{"formula": "RbBiIn2I6", "sg": "R3", "xc": "r2SCAN+rVV10", "average QTAIM charge of Rb [e]": 0.84, "average QTAIM charge of Bi [e]": 1.20, "average QTAIM charge of In [e]": 0.63, "average QTAIM charge of I [e]": -0.55}
{"formula": "hexagonal Hf₄SnGeN₂", "sg": "#187", "xc": "r2SCAN meta-GGA", "λ_dip (reflectance) [nm]": 600, "minimum reflectance of the dip [%]": 51}
{"formula": "Zn2FeNpO6", "sg": "P-1", "xc": "r2SCAN+U", "effective mass of electrons at an angle of 13° to the normal of the ab plane [m_e]": 3.6, "electron effective mass along an axis tilted 18 degrees from [11̄0] [m_e]": 4.1, "electron effective mass along an axis tilted 13 degrees from [110] [m_e]": 4.5}
{"formula": "triclinic C₁₂H₉CdN₃O₄", "sg": "#2", "xc": "r2SCAN+rVV10", "stiffness matrix element C45 [GPa]": -0.2, "stiffness matrix element C46 [GPa]": -1.3, "stiffness matrix element C56 [GPa]": 0.6}